* face-centered cubic Rh (111)/InSe (0001) [P63/mmc] interface: r²SCAN+rVV10 minimum distance across the interface d_min 2.42 angstrom, interface dipole barrier 0.58 eV
* tetragonal Hf2Si (101)/TiSi2 (021) [Cmcm] interface: r²SCAN+rVV10 ideal work of separation (W_sep) 3.20 J/m^2, minimum distance across the interface d_min 2.35 angstrom, contact potential difference V_CPD -1.40 eV